DFT results

We ran r2SCAN on Mn2Pd5Cu (I4/mmm) (remark: metallic, and in good metals electrons carry most of the heat) and found that its Pugh's ratio B/G is 2.63, its compressional wave velocity is 4.89 km/s, its transverse wave speed c$_{T}$ is 2.46 km/s, its average elastic wave velocity v$_{m}$ is 2.76 km/s, its Debye temperature T$_{D}$ is 337 K and its minimum lattice thermal conductivity is 0.92 W/m·K. When LiAgF$_{5}$ (I$\bar{4}$, no. 82) is calculated with r2SCAN (remark: metallic, and in good metals electrons carry most of the heat), the Pugh's ratio B/G is 2.13, the compressional wave velocity is 3.71 km/s, the transverse wave speed c$_{T}$ is 1.99 km/s, the average elastic wave velocity v$_{m}$ is 2.23 km/s, the Debye temperature T$_{D}$ is 284 K and the minimum lattice thermal conductivity is 0.79 W/m·K. We ran r2SCAN on Ba(ClO$_{3}$)$_{2}$·H$_{2}$O (C2/c, no. 15) and found that its Pugh's ratio B/G is 2.34, its compressional wave velocity is 4.12 km/s, its transverse wave speed c$_{T}$ is 2.15 km/s, its average elastic wave velocity v$_{m}$ is 2.40 km/s, its Debye temperature T$_{D}$ is 299 K and its minimum lattice thermal conductivity is 0.82 W/m·K. When SrPdSnGe$_{2}$ (I4mm, no. 107) is calculated with r2SCAN (remark: metallic, and in good metals electrons carry most of the heat), the Pugh's ratio B/G is 3.13, the compressional wave velocity is 3.96 km/s, the transverse wave speed c$_{T}$ is 1.88 km/s, the average elastic wave velocity v$_{m}$ is 2.11 km/s, the Debye temperature T$_{D}$ is 222 K and the minimum lattice thermal conductivity is 0.54 W/m·K. When V3MoRu2 (Cmmm) is calculated with r2SCAN (remark: metallic, and in good metals electrons carry most of the heat), the Pugh's ratio B/G is 2.21, the compressional wave velocity is 6.77 km/s, the transverse wave speed c$_{T}$ is 3.60 km/s, the average elastic wave velocity v$_{m}$ is 4.02 km/s, the Debye temperature T$_{D}$ is 501 K and the minimum lattice thermal conductivity is 1.4 W/m·K. We ran r2SCAN on MgAg5Zn4 (P4/mmm) (remark: metallic, and in good metals electrons carry most of the heat) and found that its Pugh's ratio B/G is 3.26, its compressional wave velocity is 4.00 km/s, its transverse wave speed c$_{T}$ is 1.86 km/s, its average elastic wave velocity v$_{m}$ is 2.10 km/s, its Debye temperature T$_{D}$ is 248 K and its minimum lattice thermal conductivity is 0.68 W/m·K. We ran r2SCAN on Ca$_{3}$Mg$_{5}$Si$_{8}$O$_{24}$ (P1, no. 1) and found that its Pugh's ratio B/G is 1.58, its compressional wave velocity is 7.88 km/s, its transverse wave speed c$_{T}$ is 4.62 km/s, its average elastic wave velocity v$_{m}$ is 5.12 km/s, its Debye temperature T$_{D}$ is 687 K and its minimum lattice thermal conductivity is 1.9 W/m·K. When Ta3W2Fe (P4/mmm) is calculated with r2SCAN (remark: metallic, and in good metals electrons carry most of the heat), the Pugh's ratio B/G is 2.70, the compressional wave velocity is 4.61 km/s, the transverse wave speed c$_{T}$ is 2.29 km/s, the average elastic wave velocity v$_{m}$ is 2.58 km/s, the Debye temperature T$_{D}$ is 304 K and the minimum lattice thermal conductivity is 0.80 W/m·K. When GdMo$_{16}$O$_{44}$ (P1, no. 1) is calculated with r2SCAN+U, the Pugh's ratio B/G is 1.29, the compressional wave velocity is 4.19 km/s, the transverse wave speed c$_{T}$ is 2.59 km/s, the average elastic wave velocity v$_{m}$ is 2.85 km/s, the Debye temperature T$_{D}$ is 339 K and the minimum lattice thermal conductivity is 0.83 W/m·K. We ran r2SCAN on MgFeAl$_{4}$ (Pmma, no. 51) (remark: metallic, and in good metals electrons carry most of the heat) and found that its Pugh's ratio B/G is 1.71, its compressional wave velocity is 6.72 km/s, its transverse wave speed c$_{T}$ is 3.86 km/s, its average elastic wave velocity v$_{m}$ is 4.28 km/s, its Debye temperature T$_{D}$ is 506 K and its minimum lattice thermal conductivity is 1.3 W/m·K. We ran r2SCAN+U on CrTi5(PO4)6 (P1) and found that its Pugh's ratio B/G is 2.98, its compressional wave velocity is 8.18 km/s, its transverse wave speed c$_{T}$ is 3.94 km/s, its average elastic wave velocity v$_{m}$ is 4.43 km/s, its Debye temperature T$_{D}$ is 573 K and its minimum lattice thermal conductivity is 1.7 W/m·K. We ran r2SCAN on ScCo$_{6}$Al$_{5}$ (Cmmm, no. 65) (remark: metallic, and in good metals electrons carry most of the heat) and found that its Pugh's ratio B/G is 1.31, its compressional wave velocity is 7.16 km/s, its transverse wave speed c$_{T}$ is 4.41 km/s, its average elastic wave velocity v$_{m}$ is 4.86 km/s, its Debye temperature T$_{D}$ is 632 K and its minimum lattice thermal conductivity is 1.7 W/m·K.